Simulation summary

Crystal, Case, Theory, Remark, Ionization potential (IP) [eV]
PbO, "sheet, +6% in-plane uniaxial strain perpendicular to the shortest lattice vector", LDA, -, 5.1
PbIn₂Te₄, "sheet, in the PbBi₂Te₄ lattice", r2SCAN, -, 5.6
ScTeCl, "sheet, +3% in-plane biaxial strain", r2SCAN, doubtful, 5.3
Sc2Sb2SeS2Te3, sheet, PBEsol, -, 5.4
AuBr, sheet, PBE, -, 5.4
ZrSSe, "sheet, +3% biaxial strain in its plane", LDA, doubtful, 6.0
LiAlI4, "sheet, on the lattice of LiFeI4", LDA, -, 5.9
ordered W₀.₅Mo₀.₅Se₂, "sheet, in the WMoS₄ lattice", PBE, -, 5.0
WAsBr, "sheet, +2% in-plane biaxial strain", BLYP, doubtful, 5.4
BiSbTe₃, sheet, MS2, -, 5.2
Sb₂SeTe₂, "sheet, εxx = +1.5%, other strain components zero, x ∥ shortest lattice vector", r²SCAN+D3(BJ), doubtful, 5.1
GeSe, "sheet, +3% biaxial strain in its plane", HSE06, -, 5.3
GeBi2Se2Te2, sheet, HSE06, doubtful, 5.5
Sn3PbO4, sheet, HSE06@PBE, doubtful, 6.1
BiSbSeTe2, sheet, HSE06@PBE, -, 5.3
Pt₃SeS₅, sheet, HSE06@PBE, doubtful, 7.0